DFT results

Formula  Case  Theory  Remark  Φ_n(top interface) − Φ_n(stoichiometric top interface) [eV]
slab of Pca2_1 Hf0.5Zr0.5O2(111) in contact on both sides with the (111) surface of short-circuited platinum electrodes  6 cation planes thick, ordered alloy, fcc Pt strained to fit the film, abrupt single-domain model, polarization counted from cubic fluorite, with W in place of all the outermost cations and 1 O added for each outermost cation at its top interface, polarized toward the top interface  PBEsol on r2SCAN+rVV10 geometries  not checked against measurements; an electrode reconstructed; the film became distorted at an interface; an electrode reconstructed in the reference capacitor  -0.47
ferroelectric o-phase (Pca21) HfO2 (001) layer between two grounded Mo (110) contacts  8 cation planes thick, bcc Mo strained to fit the film, abrupt single-domain model, polarization counted from cubic fluorite, with 1/2 N added for each outermost cation at its top interface, polarized toward the top interface  r2SCAN+rVV10  not checked against measurements  -0.53